Calculated properties

compound & system & functional & remark & result \\
\hline
In-Ga-O in the amorphous phase (In:Ga at. ratio 3:1) & O atom (bonded to 4 In; 2.47 Å from the defect) at an O vacancy (charge +2; the missing O was bonded to 2 In and 1 Ga; nearest metals In at 2.4 Å, In at 2.5 Å, Ga at 3.0 Å, In at 3.2 Å and Ga at 3.4 Å) & r2SCAN meta-GGA & such values missed their lab check; a learned potential made the glass & quadrupole coupling C_Q of ¹⁷O -2.21 MHz; field-gradient asymmetry η 0.60 \\
clean AlN(10-10) slab & C atom (in CH3; bonded to 3 H, and to Al of the surface; one of 2 alike) of reacted InMe3 (split into CH3In (on N) and 2 × CH3 (on Al)), coverage 1.08 per nm² & HSE06 ΔSCF on r²SCAN+rVV10 geometries & its lab check passed, but had no case like this; other products may be lower & core-level C 1s binding energy (from the vacuum level of the adsorbate-free surface, calibrated to one measured line) 288.18 eV \\